r2SCAN gives rhombohedral InPaF$_6$ in R-3, rhombohedral a density ρ of 4.69 g/cm3, a decomposition energy (negative if stable) of 84 meV/atom and a cohesive energy (E$_{coh}$) of 5.21 eV/atom.
r2SCAN predicts that orthorhombic LiScZrO$_4$ in Imma, orthorhombic has a density ρ of 3.90 g/cm3, a decomposition energy (negative if stable) of 91 meV/atom and a cohesive energy (E$_{coh}$) of 6.61 eV/atom.
r2SCAN predicts that hexagonal Mn$_3$Fe$_3$Ge$_2$P in P-62m, hexagonal has a density ρ of 7.57 g/cm3, a decomposition energy (negative if stable) of -23 meV/atom, a cohesive energy (E$_{coh}$) of 4.18 eV/atom and a density of states at the Fermi level of 0.45 per eV per atom.
r2SCAN predicts that quadruple perovskite CaCu$_3$Mn$_4$O$_{12}$ in Im-3, cubic has a density ρ of 5.76 g/cm3 and a cohesive energy (E$_{coh}$) of 4.85 eV/atom.
r2SCAN gives Pb3(AsO4)2 in C2 a density ρ of 7.45 g/cm3, a decomposition energy (negative if stable) of -65 meV/atom and a cohesive energy (E$_{coh}$) of 4.29 eV/atom. In the lab, Pb3(AsO4)2 (phase not stated) shows a density of 7.8 g/cm³.
r2SCAN gives hexagonal Mn$_2$BiSb in P6$_3$/mmc, hexagonal a density ρ of 7.79 g/cm3, a decomposition energy (negative if stable) of 36 meV/atom, a cohesive energy (E$_{coh}$) of 2.93 eV/atom and a density of states at the Fermi level of 0.22 per eV per atom.
r2SCAN+rVV10 predicts that hexagonal lithium chromium oxide (LiCrO$_2$) in P6$_3$mc, hexagonal has a density ρ of 4.35 g/cm3, a decomposition energy (negative if stable) of 35 meV/atom and a cohesive energy (E$_{coh}$) of 5.20 eV/atom.
r2SCAN+U predicts that double perovskite Sr$_2$CaUO$_6$ has a density ρ of 5.98 g/cm3 and a decomposition energy (negative if stable) of -18 meV/atom.